Computed values

NbSSe (R3m) / optB86b-vdW / calculated energy band gap: 0.0 eV
Cs2AuAs (Cmcm) / SG4 (remark: without LO-TO splitting) / maximum zone-center phonon frequency (no LO-TO splitting): 207 cm^-1
Ti3VC2P2 (P-3m1), under uniaxial strain of +3.6% in the [0001] direction / DFT-HSE06 / calculated energy band gap: 0.0 eV
ScP (Pm-3m) / DFT-r2SCAN / mean density of states in a window of roughly ±0.2 eV centred on EF: 0.475 states/eV per atom
In2TeSe (P63mc) / SOGGA11-X / calculated energy band gap: 2.4 eV
Au2AgSb (P4/mmm) / SCAN (remark: doubtful) / mean Fermi velocity ⟨vF⟩: 7.138 10⁵ m/s
2H-WTe2, external pressure of 1 GPa / rev-vdW-DF2 / 50th-percentile optical transition energy: 3.287 eV
Y2PdMn3Ga4 (P-4m2) / DFT-HSE06 / calculated energy band gap: 0.0 eV
RbKH2S2O6 (P1), under uniaxial strain of +3% in the [001] direction / HSE06+BSE / binding energy Eb of the lowest-energy direct exciton: 2.308 eV / EX (lowest bright state): 4.328 eV / 589 nm refractive index with excitonic contributions included: 1.676
Ta7Pd6 (R-3m), keeping the Ta7Ni6 lattice / MACE-MPA-0 (machine-learned potential) / polycrystalline shear modulus in the Voigt-Reuss-Hill approximation: 104.8 GPa / Young's modulus (Voigt–Reuss–Hill average): 286.1 GPa / single-crystal elastic constant C11: 551.0 GPa / single-crystal elastic constant C12: 283.0 GPa / single-crystal elastic constant C13: 242.9 GPa / single-crystal elastic constant C33: 553.4 GPa
Sc3Cd2In (P4/mmm), +2.4% (100) biaxial strain / DFT-PBEsol / mean density of states in a window of roughly ±0.2 eV centred on EF: 1.006 states/eV per atom / energy difference ΔE with respect to the unstrained lattice: 4.060 meV per atom / avg. in-plane stress (+ = tension): 1.501 GPa
CsHfBr3 (P63/mmc) / rSCAN / mean density of states in a window of roughly ±0.2 eV centred on EF: 0.470 states/eV per atom